Computed values

1. cubic indium arsenide (space group F-43m), applied [001]–[110] shear of +5.4%: revPBE strain energy 8.730 meV atom⁻¹, shearing stress 1.724 GPa
2. SnSi₄C₅ (space group R3m), biaxial ε∥ = +3%, (0001) plane: DFT-PBE strain energy 29.18 meV atom⁻¹, mean in-plane stress σ∥ (positive = tensile) 12.75 GPa
3. GeNiSi (space group F-43m), biaxial ε∥ = -2%, (001) plane: PET-MAD-S 1.6 (machine-learned potential) strain energy 7.435 meV atom⁻¹, mean in-plane stress σ∥ (positive = tensile) -4.252 GPa
4. SiSn (space group Fm-3m), biaxial ε∥ = -1.5%, (001) plane: MACE-MPA-0 (machine-learned potential) strain energy 5.297 meV atom⁻¹, mean in-plane stress σ∥ (positive = tensile) -2.685 GPa
5. ScGaO₃ (space group Pnma), +0.75% axial strain in the [001] direction: DFT-PBE strain energy 0.403 meV atom⁻¹, σ_uniaxial (tensile > 0) 1.774 GPa
6. sodium lanthanum titanate (space group Amm2), applied [010]–[001] shear of +1.8%: MACE-MPA-0 (machine-learned potential) strain energy 0.530 meV atom⁻¹, shearing stress 1.007 GPa
7. TaNb2VO10 (space group Amm2), -1% biaxial strain in the (100) plane: DFT-PBEsol strain energy 2.565 meV atom⁻¹, mean in-plane stress σ∥ (positive = tensile) -2.175 GPa
8. Al₂AsSb (space group R3m), -3% axial strain in the [0001] direction: DFT-PBEsol strain energy 7.836 meV atom⁻¹, σ_uniaxial (tensile > 0) -3.148 GPa
9. Ga2BAs3 (space group P3m1), +2% biaxial strain in the (0001) plane, other dimensions held: MACE-MPA-0 (machine-learned potential) strain energy 8.527 meV atom⁻¹, mean in-plane stress σ∥ (positive = tensile) 3.206 GPa
10. CdZnS₂ (space group Cm), -0.5% axial strain in the [001] direction: Stillinger-Weber (force field) strain energy 0.167 meV atom⁻¹, σ_uniaxial (tensile > 0) -0.489 GPa
11. CdZn3S3Se (space group P3m1), +4.5% biaxial strain in the (0001) plane, other dimensions held: DFT-PBEsol strain energy 37.00 meV atom⁻¹, mean in-plane stress σ∥ (positive = tensile) 5.820 GPa
12. In₂GaAlP₂As₂ (space group Pm), biaxial ε∥ = +2.4%, (010) plane: SevenNet-0 (machine-learned potential) strain energy 9.370 meV atom⁻¹, mean in-plane stress σ∥ (positive = tensile) 2.487 GPa
13. CsRbCu₂Hf₂N₄ (space group I-42m), biaxially strained by +1.5% in the (001) plane, cell otherwise fixed: DFT-PBE strain energy 5.658 meV atom⁻¹, mean in-plane stress σ∥ (positive = tensile) 3.121 GPa
14. WMoS₄ (space group P-6m2), +1.5% [0001] uniaxial strain, lateral dimensions fixed: GFN1-xTB (tight binding) (remark: doubtful: it relaxed to a cell whose proportions differ from the given one's by over 8%) strain energy 0.940 meV atom⁻¹, σ_uniaxial (tensile > 0) 1.099 GPa
15. In₃GaSe₄ (space group P3m1), biaxial ε∥ = +0.5%, (11-20) plane: PBE+D3(BJ) strain energy 0.201 meV atom⁻¹, mean in-plane stress σ∥ (positive = tensile) 0.274 GPa
16. MoTe₄Br, 2D sheet, uniaxial ΔL/L0 = -1% along the in-plane direction orthogonal to a shortest lattice vector: SevenNet-0 (machine-learned potential) strain energy 0.140 meV atom⁻¹, σ2D (uniaxial, tensile positive) -0.102 N/m
17. InGaAsSb (space group Pmm2), biaxial ε∥ = +0.75%, (010) plane: PET-OMat-S (machine-learned potential) strain energy 0.940 meV atom⁻¹, mean in-plane stress σ∥ (positive = tensile) 0.676 GPa
18. AgCu₇O₄ (space group P2/m), biaxial ε∥ = +1.5%, (010) plane: DFT-PBEsol strain energy 1.340 meV atom⁻¹, mean in-plane stress σ∥ (positive = tensile) 1.179 GPa
19. molybdenum diselenide, 2D sheet, +1% uniaxial strain along the shortest lattice vector: SCAN strain energy 1.110 meV atom⁻¹, σ2D (uniaxial, tensile positive) 1.084 N/m
20. SiGeO₄ (space group I4₁md), -1% axial strain in the [001] direction: rigid-ion Morse (force field) strain energy 1.296 meV atom⁻¹, σ_uniaxial (tensile > 0) -4.727 GPa
21. LaFeSi (space group P4/nmm), -3% axial strain in the [001] direction: SevenNet-0 (machine-learned potential) strain energy 2.625 meV atom⁻¹, σ_uniaxial (tensile > 0) -1.417 GPa
22. osmium sesquisilicide (space group Pbcn), biaxial ε∥ = -1.5%, (001) plane: PET-MAD-S 1.6 (machine-learned potential) strain energy 8.020 meV atom⁻¹, mean in-plane stress σ∥ (positive = tensile) -6.234 GPa
23. Li₂NiAlO₄ (space group C2/m), biaxial ε∥ = +3%, (001) plane: PET-OMat-S (machine-learned potential) strain energy 10.98 meV atom⁻¹, mean in-plane stress σ∥ (positive = tensile) 6.450 GPa
24. bct tin (space group I4/mmm), biaxial ε∥ = -1.2%, (110) plane: PET-OMat-S (machine-learned potential) strain energy 0.995 meV atom⁻¹, mean in-plane stress σ∥ (positive = tensile) -0.428 GPa